Calculated properties

With DFT (r2SCAN), we obtain for BaCaSiO4 (P3m1) a formation enthalpy of -3.25 eV/atom.
Calculations on the (001) facet of Hf3Zr9O23 (P1, triclinic) with DFT (r2SCAN) (remark: may be polar) yield a surface energy of 1.40 J m-2.
Calculations on K4LiFeSi2O8 (Pca21, orthorhombic) with DFT (r2SCAN) yield a density of 2.94 g/cm³, an energy above the convex hull of competing phases of 15 meV/atom and an atomisation energy per atom of 4.98 eV/atom.
With r²SCAN+U, we obtain for NaBa8Cu3(AsO4)7(SO4) (Pm, monoclinic) a calculated Eg of 1.82 eV.